Computed values

Compound, Space group, System, Method, Remark, Result
HfSiO4, I41/amd, "Al on Si's site next to F on O's site, charge +1, spin 1/2, about C1 symmetry, nucleus: Al with 3 O at 1.68 to 1.79 Å and 1 F at 1.73 Å, part of the defect, 1.79 Å from the atom with the most spin", r2SCAN on HSE06 geometries, -, ²⁷Al quadrupolar coupling constant -19.4 MHz; Voronoi spin population of the atom -0.005 electrons
P42/nmc tetragonal Hf0.5Zr0.5O2 containing 6.25% aluminum and 6.25% tantalum on the metal sites, -, "clamped to the polar phase's (001) plane at +2% biaxial strain, in its own lowest orientation, one quasi-random Hf14Zr14Al2Ta2O64 cell", DFT-LDA, "the same calculation in r2SCAN+rVV10 missed its lab check; the tetragonal cell is distorted, and is tetragonal only on average", E − E(monoclinic film) 83.7 meV per formula unit